compound; symmetry; system; functional; remark; result
LiAg9; P4/mmm; -; DFT-r2SCAN; without LO-TO splitting; highest zone-center phonon 334 cm-1
AlZnRh2; Fm-3m; [001] axis strained uniaxially by +1%; DFT-PBEsol; without LO-TO splitting; highest zone-center phonon 304 cm-1
Mg3RbCsSiAs4; P2; -; DFT-PBEsol; without LO-TO splitting; highest zone-center phonon 371 cm-1
GaInP2; P-4m2; (3+3) SL; DFT-r2SCAN; -; volume 22.9 Å³/atom
Cu3SbS4; P-43m; under uniaxial strain of +2.4% in the [111] direction, other dimensions fixed; DFT (LDA); -; density of states within about 0.2 eV of the Fermi level 0.308 states/eV per atom
BeZnSeTe; Pmm2; +2.4% uniaxial strain along [001]; DFT-HSE06; doubtful: the step to a band edge, which was taken from another method's bands, may not hold here; calculated band gap 2.30 eV
FeMnB2; Amm2; -; DFT (LDA); -; calculated band gap 0.00 eV
Ge6SiC; P3m1; -; GFN1-xTB (tight binding); without LO-TO splitting; highest zone-center phonon 536 cm-1
Mg2Cd2SeTe3; P3m1; -; TASK; -; calculated band gap 2.73 eV
Ag8SF6; R-3; -; r²SCANh+SOC; -; calculated smallest direct gap 1.115 eV
BaAl4Ge2Si; P4/mmm; -; DFT-r2SCAN; -; volume 21.9 Å³/atom
NiRu3Mo2; P3m1; +1.5% [11-20]/[1-100] shear strain; DFT-r2SCAN; -; "mean distance to the nearest neighbour 2.626 Å; shortest distance from Ru to its first shell of neighbours 2.567 Å; longest distance from Ru to its first shell of neighbours 2.743 Å"